Q: What does a collision-limit estimate on ωB97M-V//PBE0-D3(BJ) give for the gas-phase reaction Bi(OH)3 → Bi(OH)2 + OH (remark: not checked against measurements)?
A: The log10 of an upper bound on the high-pressure rate constant in s⁻¹ (200 °C) is -17.7, the log10 of an upper bound on the high-pressure rate constant in s⁻¹ (300 °C) is -11.5 and the log10 of an upper bound on the high-pressure rate constant in s⁻¹ (400 °C) is -7.1.

Q: What does r²SCAN-D4//ωB97X-D3(BJ) give for gaseous MoO(NMe2) (name: (dimethylamido)oxomolybdenum) (remark: not checked against measurements)?
A: The vertical ionization energy is 7.33 eV, the adiabatic ionization energy is 7.26 eV, the vertical electron affinity is 0.50 eV, the adiabatic electron affinity is 0.58 eV and the anion vertical detachment energy is 0.58 eV.

Q: What does DD-PBE0 on HSE06 geometries give for the gold-hydrogen pair (Au(Si)–H(i)) in Si-I (charge +1, spin 1/2, about C1 symmetry, nucleus: Au with 1 H at 1.73 Å and 4 Si at 2.36 to 2.60 Å, part of the defect, 2.49 Å from the atom with the most spin) (remark: transition-metal guests' couplings missed their lab check; rough, as it's sensitive to the k-mesh)?
A: The isotropic ¹⁹⁷Au hyperfine coupling a is -23.0 MHz and the axial ¹⁹⁷Au hyperfine coupling b (A∥ = a + 2b) is 16.0 MHz.

Task: estimate the PW6B95-D3(BJ)//ωB97X-D3(BJ) result for the pre-reaction complex of the gas-phase oxidative addition NiCl2 + Si2H6 → Ni(SiH3)2Cl2 (triplet state) (remark: not checked against measurements).
Answer: enthalpy at 298 K relative to the separated reactants -39.6 kJ/mol